compound  space group  functional  result
ordered In$_{0.5}$Ga$_{0.5}$AlO$_{3}$  C2/c  DFT (r2SCAN)  hydrostatic pressure coefficient of the energy gap 49.2 meV/GPa; calculated band gap volume deformation potential -6.13 eV; calculated dE_g^dir/d ln V -6.13 eV; bulk modulus −V(∂P/∂V) 125 GPa
N$_{2}$SnY$_{3}$  P6$_{3}$/mmc  DFT (r2SCAN)  partial DOS of Y 4d states at E$_{F}$ per eV and Y atom 0.30; partial DOS of Sn 5s states at E$_{F}$ per eV and Sn atom 0.017; partial DOS of Sn 5p states at E$_{F}$ per eV and Sn atom 0.19; partial DOS of N 2p states at E$_{F}$ per eV and N atom 0.017
Ag$_{2}$Au$_{2}$Zn  Cmc2$_{1}$  DFT (r2SCAN)  Ag 4d orbital occupancy per atom 9.9; silver 4d band centre (filled states only, Fermi level at zero) -4.79 eV; Au 5d orbital occupancy per atom 9.8; gold 5d band centre (filled states only, Fermi level at zero) -4.57 eV; Zn 3d orbital occupancy per atom 10; zinc 3d band centre (filled states only, Fermi level at zero) -7.68 eV
In2SiS3  P-1  r²SCAN+rVV10  ΔE(VB1–VB2) 0.55 eV